Calculated properties

compound, symmetry, case, experiment, theory, remark, electron work function [eV]
WGeSi, I4mm, "(110) surface, 7.0 Å slab", -, GGA-PBE, -, 4.36
LaCu2, P6/mmm, "(11-20) surface, 8.6 Å film", -, GGA-PBEsol, -, 3.50
HfTiGe2, Amm2, "(010) surface, 3.8 Å slab", -, MS2, doubtful, 4.17
Hf3S4, C2/m, "(001) surface, 5.6 Å slab", -, GGA-PBEsol, -, 3.70
WPb2, P6222, "(0001) surface, 7.6 Å slab", -, GGA-PBE, -, 4.17
InTe, Fm-3m, "(001) surface, 12.6 Å film", -, GGA-PBE, -, 4.45
α-Fe, -, "(110) surface, 22.0 Å slab", "work function = 5 eV (single crystal, (110) face, clean surface)", optB88-vdW, -, 4.70
hcp Rh, P63/mmc, "(11-20) surface, 6.8 Å film", "Rh (Fm-3m): work function = 4.9 eV (polycrystal, Richardson fit with A = 100, thermionic emission)", GGA-PBEsol, -, 4.68